crystal, system, functional, remark, result
non-crystalline Si3N4, "reaction Si-N + HCl → Si-Cl + H-N of one molecule with one Si-N bond, at one 1.66 Å bond picked for a low product, with the attacked Si bonded to 4 N, and the leaving N to 3 Si at angles of 113° and 121° to the bond, in the product", r2SCAN+rVV10, a learned potential made the glass; other bonds change too; the molecule splits at another bond first; the attacked bond doesn't fully break, Bader charge of the attacked Si 3.04 e; Bader charge of the leaving N -2.08 e; Bader charge of the molecule's Cl -0.79 e; Bader charge of the transferred H 0.48 e
"silicon-rich a-SiN:H ([H] = 13 at.%, cell composition Si52N56H16)", "reaction Si-N + H2O → Si-OH + H-N of one molecule with one Si-N bond, at one 1.75 Å bond picked as typical, with the attacked Si bonded to 1 H and 3 N, and the leaving N to 3 Si at angles of 108° and 125° to the bond, with the molecule beside it, before it reacts", r2SCAN+rVV10, the glass is a bond-switching model; other bonds change too, Bader charge of the attacked Si 3.00 e; Bader charge of the leaving N -2.33 e; Bader charge of the molecule's O -1.30 e; Bader charge of the transferred H 0.63 e
organosilicate glass (SiCOH) with one methyl group to each Si (modelled as Si22C22O33H66), "reaction Si-O + NH3 → Si-NH2 + H-O of one molecule with one Si-O bond, at one 1.62 Å bond picked as typical, with the attacked Si bonded to 3 O and 1 C, and the leaving O to 2 Si at an angle of 150° to the bond, at the transition state", r2SCAN+rVV10, the glass is a bond-switching model, Bader charge of the attacked Si 3.13 e; Bader charge of the leaving O -1.55 e; Bader charge of the molecule's N -1.47 e; Bader charge of the transferred H 0.57 e
amorphous SiO2 with one OH group to six Si (modelled as Si36O75H6), "reaction Si-OH + HF → Si-F + H2O of one molecule with one Si-OH bond, at one 1.61 Å bond picked as typical, with the attacked Si bonded to 4 O, and the leaving O to 1 H and 1 Si at an angle of 124° to the bond, with the molecule beside it, before it reacts", r2SCAN+rVV10, the glass is a bond-switching model, Bader charge of the attacked Si 3.27 e; Bader charge of the leaving O -1.48 e; Bader charge of the molecule's F -0.82 e; Bader charge of the transferred H 0.77 e
organosilicate glass (SiCOH) with CH2 as a quarter of its bridges (modelled as Si32C16O48H32), "reaction Si-C + NH3 → Si-NH2 + H-C of one molecule with one Si-C bond, at one 1.85 Å bond picked as typical, with the attacked Si bonded to 2 O and 2 C, and the leaving C to 2 H and 2 Si at angles of 110°, 110° and 111° to the bond, at the transition state", r2SCAN+rVV10, the glass is a bond-switching model, Bader charge of the attacked Si 3.06 e; Bader charge of the leaving C -1.30 e; Bader charge of the molecule's N -1.49 e; Bader charge of the transferred H 0.38 e
non-crystalline SiCN hydrogenated to 21 at.% H (cell formula Si46N32C26H28), "reaction Si-H + HF → Si-F + H2 of one molecule with one Si-H bond, at one 1.49 Å bond picked as typical, with the attacked Si bonded to H at 1.49, N at 1.87, C at 1.88 and C at 1.98 Å, and the leaving H to 1 Si, in the product", r2SCAN+rVV10, the glass is a bond-switching model, Bader charge of the attacked Si 2.92 e; Bader charge of the molecule's F -0.87 e
OSG (SiCOH) with two methyl groups per three Si atoms (modeled as Si27C18O45H54), "reaction Si-O + HBr → Si-Br + H-O of one molecule with one Si-O bond, at one typical 1.61 Å bond of the attacked SiO4 unit, leaving O shared by 2 Si with a bond angle of 145°, product-state values", r2SCAN+rVV10, the glass is a bond-switching model, Bader charge of the attacked Si 3.14 e; Bader charge of the leaving O -1.50 e; Bader charge of the molecule's Br -0.70 e; Bader charge of the transferred H 0.67 e
hydrogenated amorphous silicon carbide (SiC:H) with 42% H (modelled as Si40C44H60), "reaction Si-C + NH3 → Si-NH2 + H-C of one molecule with one Si-C bond, at one 1.88 Å bond picked as typical, with the attacked Si bonded to 4 C, and the leaving C to 2 H and 2 Si at angles of 107°, 108° and 111° to the bond, in the product", r2SCAN+rVV10, the glass is a bond-switching model, Bader charge of the attacked Si 2.82 e; Bader charge of the leaving C -0.71 e; Bader charge of the molecule's N -1.55 e; Bader charge of the transferred H 0.00 e
"hydrogenated amorphous silicon nitride (a-SiN:H, 20 at.% H, Si44N62H26 supercell)", "reaction Si-N + H2O → Si-OH + H-N of one molecule with one Si-N bond, at one 1.74 Å bond picked for a low transition state, with the attacked Si bonded to 4 N, and the leaving N to 1 H and 2 Si at angles of 115° and 124° to the bond, before the molecule comes", r2SCAN+rVV10, the glass is a bond-switching model, Bader charge of the attacked Si 3.06 e; Bader charge of the leaving N -1.96 e
Si36F8O68 model of FSG (SiOF) containing 7 atom % F, "reaction Si-F + HCl → Si-Cl + HF of one molecule with one Si-F bond, at one 1.58 Å bond picked for a low product, with the attacked Si bonded to 1 F and 3 O, and the leaving F to 1 Si, at the transition state", r2SCAN+rVV10, the glass is a bond-switching model, Bader charge of the attacked Si 3.22 e; Bader charge of the leaving F -0.78 e; Bader charge of the molecule's Cl -0.59 e; Bader charge of the transferred H 0.59 e
non-crystalline Hf2Si2O5N2, "reaction Si-N + NH3 → Si-NH2 + H-N of one molecule with one Si-N bond, at one 1.78 Å bond picked for a low transition state, with the attacked Si bonded to 2 O and 2 N, and the leaving N to 1 Si and 3 Hf at angles of 98°, 112° and 136° to the bond, at the transition state", r2SCAN+rVV10, a learned potential made the glass; the highest of 2 saddles; a higher saddle may lie on the way, Bader charge of the attacked Si 3.15 e; Bader charge of the leaving N -1.88 e; Bader charge of the molecule's N -1.45 e; Bader charge of the transferred H 0.50 e
densified SiO2 glass, "reaction Si-O + HF → Si-F + H-O of one molecule with one Si-O bond, at a representative 1.63 Å Si–O bond, attacked Si coordinated by 4 O, leaving O by 2 Si, Si–O–Si angle 131°, before adsorption of the molecule", r2SCAN+rVV10, the glass is a bond-switching model, Bader charge of the attacked Si 3.26 e; Bader charge of the leaving O -1.63 e
non-crystalline Si2N2O, "reaction Si-N + H2O → Si-OH + H-N of one molecule with one Si-N bond, transition state for attack at the Si of one SiN4 unit, on a typical 1.75 Å bond whose leaving N is shared by 3 Si at 90° and 151° to it", r2SCAN+rVV10, a learned potential made the glass, Bader charge of the attacked Si 3.14 e; Bader charge of the leaving N -2.25 e; Bader charge of the molecule's O -1.44 e; Bader charge of the transferred H 0.66 e
amorphous MgSiO3, "reaction Si-O + H2O → Si-OH + H-O of one molecule with one Si-O bond, at one 1.62 Å bond picked as typical, with the attacked Si bonded to 4 O, and the leaving O to 1 Si and 2 Mg at angles of 98° and 130° to the bond, in the product", r2SCAN+rVV10, a learned potential made the glass; other bonds change too; the attacked bond doesn't fully break, Bader charge of the attacked Si 3.23 e; Bader charge of the leaving O -1.52 e; Bader charge of the molecule's O -1.48 e; Bader charge of the transferred H 0.66 e
amorphous silicon oxycarbide with 9% C and no H (modelled as Si42C10O64), "reaction Si-O + NH3 → Si-NH2 + H-O of one molecule with one Si-O bond, at one 1.68 Å bond picked for a low transition state and for a low product, with the attacked Si bonded to 3 O and 1 C, and the leaving O to 2 Si at an angle of 125° to the bond, with the molecule beside it, before it reacts", r2SCAN+rVV10, the glass is a bond-switching model, Bader charge of the attacked Si 3.13 e; Bader charge of the leaving O -1.62 e; Bader charge of the molecule's N -1.36 e; Bader charge of the transferred H 0.47 e
hydrogenated amorphous silicon carbonitride (SiCN:H) with 39% H (modelled as Si36N22C28H54), "reaction Si-C + H2 → Si-H + H-C of one molecule with one Si-C bond, at one 1.92 Å bond picked for a low transition state, with the attacked Si bonded to 2 N and 2 C, and the leaving C to 1 H and 3 Si at angles of 93°, 102° and 146° to the bond, in the product", r2SCAN+rVV10, the glass is a bond-switching model, Bader charge of the attacked Si 2.87 e; Bader charge of the leaving C -1.47 e; Bader charge of the molecule's attacking H -0.66 e; Bader charge of the transferred H 0.03 e
amorphous SiO_x (x = 1.75) in a supercell of composition Si40O70, "reaction Si-Si + HF → Si-F + H-Si of one molecule with one Si-Si bond, at one 2.32 Å bond picked as typical, with the attacked Si bonded to 3 O and 1 Si, and the leaving Si to 2 O and 2 Si at angles of 106°, 106° and 117° to the bond, in the product", r2SCAN+rVV10, the glass is a bond-switching model, Bader charge of the attacked Si 3.27 e; Bader charge of the leaving Si 2.33 e; Bader charge of the molecule's F -0.86 e; Bader charge of the transferred H -0.68 e
carbon-doped oxide (SiCOH) with one CH3 for every three Si (amorphous Si30C10O55H30 model), "reaction Si-O + HF → Si-F + H-O of one molecule with one Si-O bond, at a representative 1.61 Å Si–O bond, attacked Si coordinated by 4 O, leaving O by 2 Si, Si–O–Si angle 132°, before adsorption of the molecule", r2SCAN+rVV10, the glass is a bond-switching model, Bader charge of the attacked Si 3.27 e; Bader charge of the leaving O -1.63 e
"a-Si:H (10% H, H12Si108 cell)", "reaction Si-H + H2O → Si-OH + H2 of one molecule with one Si-H bond, at one 1.5 Å bond picked for a low product, with the attacked Si bonded to 1 H and 3 Si, and the leaving H to 1 Si, at the transition state", r2SCAN+rVV10, a learned potential made the glass, Bader charge of the attacked Si 0.89 e; Bader charge of the leaving H -0.53 e; Bader charge of the molecule's O -1.36 e; Bader charge of the transferred H 0.49 e
phosphosilicate glass with one P to eight Si (modelled as Si32P4O74), "reaction Si-O + NH3 → Si-NH2 + H-O of one molecule with one Si-O bond, at one 1.62 Å bond picked as typical, with the attacked Si bonded to 4 O, and the leaving O to 2 Si at an angle of 131° to the bond, at the transition state", r2SCAN+rVV10, the glass is a bond-switching model, Bader charge of the attacked Si 3.21 e; Bader charge of the leaving O -1.53 e; Bader charge of the molecule's N -1.59 e; Bader charge of the transferred H 0.56 e
amorphous SiOCN with 11% H (modelled as Si40O40N18C10H14), "reaction Si-N + H2O → Si-OH + H-N of one molecule with one Si-N bond, at one 1.72 Å bond picked as typical, with the attacked Si bonded to 2 O and 2 N, and the leaving N to 3 Si at angles of 122° and 127° to the bond, at the transition state", r2SCAN+rVV10, the glass is a bond-switching model; the attacked bond doesn't fully break, Bader charge of the attacked Si 3.19 e; Bader charge of the leaving N -2.14 e; Bader charge of the molecule's O -1.34 e; Bader charge of the transferred H 0.54 e
amorphous La2Si2O7, "reaction Si-O + H2O → Si-OH + H-O of one molecule with one Si-O bond, at one 1.59 Å bond picked as typical, with the attacked Si bonded to 4 O, and the leaving O to 1 Si and 2 La at angles of 95° and 119° to the bond, with the molecule beside it, before it reacts", r2SCAN+rVV10, a learned potential made the glass; other bonds change too, Bader charge of the attacked Si 3.22 e; Bader charge of the leaving O -1.53 e; Bader charge of the molecule's O -1.37 e; Bader charge of the transferred H 0.65 e
amorphous SiOₓ with x = 1.5 (modelled as Si44O66), "reaction Si-Si + H2O → Si-OH + H-Si of one molecule with one Si-Si bond, at one 2.42 Å bond picked for a low transition state and for a low product, with the attacked Si bonded to 2 O and 2 Si, and the leaving Si to 2 O and 2 Si at angles of 102°, 111° and 117° to the bond, before the molecule comes", r2SCAN+rVV10, the glass is a bond-switching model, Bader charge of the attacked Si 1.64 e; Bader charge of the leaving Si 1.68 e
non-crystalline Zn2SiO4, "reaction Si-O + HF → Si-F + H-O of one molecule with one Si-O bond, at one 1.64 Å bond picked for a low transition state, with the attacked Si bonded to 4 O, and the leaving O to 1 Si and 2 Zn at angles of 108° and 125° to the bond, before the molecule comes", r2SCAN+rVV10, a learned potential made the glass, Bader charge of the attacked Si 3.22 e; Bader charge of the leaving O -1.46 e
amorphous SiBCN with 8% H (modelled as Si28B24N54C8H10), "reaction Si-C + HF → Si-F + H-C of one molecule with one Si-C bond, at one 1.9 Å bond picked as typical, with the attacked Si bonded to 3 N and 1 C, and the leaving C to 2 B and 2 Si at angles of 99°, 107° and 119° to the bond, before the molecule comes", r2SCAN+rVV10, the glass is a bond-switching model, Bader charge of the attacked Si 3.00 e; Bader charge of the leaving C -2.74 e